Simulation summary

When SnGe12Si in R3m, no. 160 is calculated with HSE, the theoretical E_gap is 0.21 eV.
When cotunnite HfO2 in Pnma (+1% uniaxial strain along [010]) is calculated with GW (G₀W₀@HSE06), the theoretical E_gap is 5.33 eV. In the lab, unstrained HfO2 (phase not stated) shows a band gap of 5.68 eV.
When Ru2NiAl2 in I4mm, no. 107 (under uniaxial strain of -2.4% in the [001] direction) is calculated with r²SCAN, the lattice parameter along the a axis is 2.983 Å, the cell parameter along the c axis is 14.29 Å, the mass density is 8.221 g/cm3, the average nearest-neighbor distance ⟨d_NN⟩ is 2.533 Å, the shortest center-to-vertex distance in the Ni coordination polyhedron is 2.503 Å and the largest Ni–ligand distance in the first coordination shell is 2.983 Å.
When Gd2Co2B3C in P1 (at 1.5 GPa) is calculated with GGA-PBEsol, the net spin moment is 1.73 μB/atom.
We ran GGA-PBEsol on CuGaTi2O6 in R3, no. 146 ((10-10) biaxial strain, ε = -1.2%) and found that its theoretical E_gap is 0.96 eV.
When α-TiAu ((110) biaxial strain, ε = +1.5%) is calculated with TM, the density of states within about 0.2 eV of the Fermi energy is 0.523 states/eV per atom, the Fermi velocity averaged over the Fermi surface is 3.988 10⁵ m/s, the strain energy E_s is 6.778 meV per atom and the average of the two in-plane principal stresses (tension taken as positive) is 4.575 GPa.
When BeCd4Te5 in I-4, no. 82 is calculated with GGA-PBEsol, the lattice parameter along the a axis is 9.947 Å, the cell parameter along the c axis is 6.325 Å, the mass density is 5.819 g/cm3 and the average nearest-neighbor distance ⟨d_NN⟩ is 2.623 Å.
When Ca2LuAgTe4 in P2/m, no. 10 is calculated with GGA-PBEsol (remark: doubtful: the gap is so narrow that the bands may be inverted), the m_h* (harmonic average over directions) is 0.390 m0.